Computed values

r2SCAN gives CuMn2O6 (P-31m) a mean atomic volume of 9.3 A^3/atom.